Computed values

Q: What does vdW-DF give for Pt2In3 [P-3m1]?
A: The density of states N(E) averaged over approximately E_F ± 0.2 eV is 0.261 states/eV per atom.

Task: estimate the r2SCAN+D3(BJ) result for BiTaS4 [C2/m].
Answer: volume 23.5 Å³ per atom

Q: What does rVV10 give for 1T-silicon ditelluride ([11-20] axis strained uniaxially by -1.5%)?
A: The volume is 28.6 Å³ per atom.

Q: What does r2SCAN give for ScVB2O6 [R-3]?
A: The volume is 9.5 Å³ per atom.